First-principles data

Compound; Case; Functional; Remark; mag. moment on the Zn (atomic spheres, 8.54 fs) [μB]; mag. moment on the Zn (atomic spheres, 17.52 fs) [μB]; mag. moment on the Zn (atomic spheres, 26.52 fs) [μB]; mag. moment on the Zn (atomic spheres, 37.02 fs) [μB]; mag. moment on the Zn (atomic spheres, 47.52 fs) [μB]; mag. moment on the Zn (atomic spheres, 59.52 fs) [μB]
OH-terminated a-InGaZnO4, reconstructed, with 3.4 Br/nm² substituted for OH; recoil ejection of Zn from the surface, kick along the outward normal to the Zn atom, which has 3 Zn-O and 1 Zn-Br bonds to the surface and lies 1.80 Å below the highest atom, 1.16 nm² cell at 0 K, one trajectory after a recoil of 13.34 eV; r2SCAN molecular dynamics; a learned potential made the glass; 0.00; 0.00; 0.00; 0.00; 0.00; 0.00